DFT results

| Compound | Space group | Case | Theory | Remark | Result |
|---|---|---|---|---|---|
| orthorhombic CoGe$_{2}$ | #64 | under +5.4% shear between [001] and [100] | DFT-PBEsol | - | density of states N(E) averaged over approximately E$_{F}$ ± 0.4 eV 0.456 states/eV per atom; strain energy 9.092 meV atom⁻¹; shear component of the stress tensor 3.840 GPa |
| hexagonal TaS | #194 | - | optPBE-vdW | - | density of states N(E) averaged over approximately E$_{F}$ ± 0.4 eV 0.602 states/eV per atom; highest Gamma-point phonon wavenumber of the calculated cell 359.5 cm^-1 |
| monoclinic Sc$_{3}$HfZr$_{2}$Ir$_{6}$ | #12 | - | HISS | - | density of states N(E) averaged over approximately E$_{F}$ ± 0.4 eV 0.268 states/eV per atom; ΔH$_{mix}$ relative to ScHfIr$_{2}$ (Cmmm) and ScZrIr$_{2}$ (Cmmm) 0.326 meV atom⁻¹ |
| monoclinic Ca$_{2}$ZnRu$_{2}$ | #12 | - | HISS | - | density of states N(E) averaged over approximately E$_{F}$ ± 0.4 eV 0.267 states/eV per atom |
| Hf5ZrC | Cm | - | AM05 | - | density of states N(E) averaged over approximately E$_{F}$ ± 0.4 eV 0.866 states/eV per atom |
| CsCl-type InPd | - | - | DFT-HSE06 | doubtful | density of states N(E) averaged over approximately E$_{F}$ ± 0.4 eV 0.315 states/eV per atom |
| orthorhombic PbO$_{2}$ | #62 | - | MS-B86bl | - | density of states N(E) averaged over approximately E$_{F}$ ± 0.4 eV 0.643 states/eV per atom |
| cubic NbRhSb | #216 | - | DFT-HSE06 | - | density of states N(E) averaged over approximately E$_{F}$ ± 0.4 eV 0.621 states/eV per atom; DOS spin polarization near E$_{F}$ 79.30 %; highest spin magnetic moment among all atomic sites 0.782 μB |